MgCa<sub>3</sub>O<sub>12</sub> (space group C2, monoclinic); HSE06; E<sub>mix</sub> (ref. CaO<sub>3</sub> and MgO<sub>3</sub>, both Aea2): -3.242 meV/atom
NbZrHf<sub>6</sub>N<sub>8</sub> (space group Cm, monoclinic), neutral Zr<sub>Hf</sub> defect (site 2 of 6), 48-atom simulation cell, with respect to the elemental phases; PET-OMat-S (machine-learned potential); defect formation enthalpy ΔH<sub>f</sub>: -0.10 eV
ScLuC<sub>3</sub>N<sub>6</sub> (space group R3, rhombohedral); LDA (remark: doubtful: it includes the strain energy of another functional's geometry); E<sub>form</sub>: -0.88 eV/atom
Bi<sub>4</sub>InAlSr<sub>2</sub> (space group Pmma, orthorhombic); r2SCAN; calculated energy gap: 0.00 eV
Au<sub>5</sub>AgPd<sub>3</sub>Mn<sub>2</sub> (space group Cm, monoclinic); PBEsol; atomic volume: 15.7 Å^3/atom
ScVO3 (space group R-3); PBEsol+SOC; net magnetic moment μ: 0.40 μB per atom
AuNiSr<sub>2</sub>N (space group P4/mmm, tetragonal), neutral V<sub>N</sub> defect, 30-atom simulation cell, with respect to the elemental phases; HSE06 (remark: doubtful: it includes the strain energy of another functional's geometry); defect formation enthalpy ΔH<sub>f</sub>: 2.36 eV
TiZr<sub>3</sub>S<sub>4</sub>Se<sub>4</sub> (space group Cm, monoclinic); r2SCAN+D3(BJ)-ATM; orientationally averaged effective hole mass (harmonic average): 0.291 m₀
ZnCo<sub>2</sub>Ge (space group P4/mmm, tetragonal), (110)-oriented surface, film thickness 10.0 Å; optB86b-vdW; electronic DOS in a window of about ±0.2 eV centered on the Fermi energy: 0.733 states/eV per atom
Zn<sub>4</sub>AgLa<sub>5</sub> (space group P4/mmm, tetragonal); r2SCAN; a-axis length: 3.777 Å; c-axis lattice parameter: 18.72 Å; crystal density: 6.614 g/cm^3; nearest-neighbor distance averaged over all atoms: 3.249 Å; smallest interatomic separation: 3.228 Å
VPd3 (space group Pm-3m), Y substituting for V, 1 in 8; HSE06 (remark: doubtful: the run may have ended in a false, metastable or unconverged electronic or spin state); electronic DOS in a window of about ±0.4 eV centered on the Fermi energy: 0.563 states/eV per atom; spin polarization ratio near the Fermi energy: 36.16 %; net spin magnetization integrated over the cell: 12.79 μ_B; maximum site-projected spin moment: 2.195 μ_B
Ba<sub>2</sub>CN<sub>2</sub>Br<sub>2</sub> (space group C2/m, monoclinic), (010)-oriented surface, film thickness 4.6 Å; HSEsol; calculated lowest direct bandgap: 4.241 eV
Ca2YAu2AgIn3 (space group Amm2), (010) surface, 20.3 Å film; r2SCAN (remark: doubtful); electronic DOS in a window of about ±0.2 eV centered on the Fermi energy: 0.548 states/eV per atom
La2Pd2Sn (space group P4/mbm), (100) surface, 7.8 Å film; HSE06; electronic DOS in a window of about ±0.2 eV centered on the Fermi energy: 0.502 states/eV per atom
NaAlPH (space group P63mc), neutral Cu interstitial, 72-atom cell; HSE06 (remark: doubtful: the k-mesh, or the interpolation on it, may be too coarse); calculated widest gap in the density of states around E<sub>F</sub>: 2.733 eV
Hg<sub>2</sub>PoTe (space group P4/mmm, tetragonal), Ag<sub>Po</sub> defect, 1-in-8 replacement; optB88-vdW; electronic DOS in a window of about ±0.4 eV centered on the Fermi energy: 0.526 states/eV per atom